First-principles data

Task: estimate the DFT (r2SCAN) result for L10 AuCu [P4/mmm, No. 123].
Answer: work of adhesion to the (001) face of MgO calculated with the r²SCAN meta-GGA 1.16 J m-2

Q: What does DFT (r2SCAN) give for CrB-type yttrium monosilicide?
A: The work of adhesion to the (001) face of MgO calculated with the r²SCAN meta-GGA is 0.42 J m-2, the γ_int with MgO(001) (r²SCAN) is 1.76 J m-2 and the W_ad/W_coh on MgO(001) (r2SCAN) is 0.19.

Q: What does DFT (r2SCAN) give for hexagonal Rh6Si4Y [P-6m2, No. 187]?
A: The work of adhesion to the (001) face of MgO calculated with the r²SCAN meta-GGA is 0.50 J m-2 and the W_ad/W_coh on MgO(001) (r2SCAN) is 0.13.

Task: estimate the DFT (r2SCAN) result for cubic MgNi2Sn [Fm-3m, No. 225].
Answer: work of adhesion to the (001) face of MgO calculated with the r²SCAN meta-GGA 0.36 J m-2, γ_int with MgO(001) (r²SCAN) 1.86 J m-2 and W_ad/W_coh on MgO(001) (r2SCAN) 0.16